DFT results

Crystal & Symmetry & Functional & Volume-specific absorption cross-section σ$_{abs}$/V of a small sphere in H₂O (400–700 nm) [μm²/μm³] & Volume-specific absorption cross-section σ$_{abs}$/V of a small sphere in H₂O (700–1350 nm) [μm²/μm³] \\
\hline
Zr$_{2}$NbSn & No. 123 & r2SCAN & 11 & 4.7 \\